Calculated properties

At the DD-RSH-CAM level, Pr on the Cd site (PrCd) in CsCdBr3 (space group P6_3/mmc) (remark: further charges may be stable; 4f levels left out) shows an E(+/-) - E_VBM of 4.36 eV and an E_CBM - E(+/-) of 1.37 eV. At the DFT-HSE06 level, a H interstitial paired with O on the C site (H(i)–O(C)) in 3C-SiC (remark: shallow levels aren't counted) shows a highest thermodynamically stable charge state of 3 e and a most negative stable charge state of 1 e.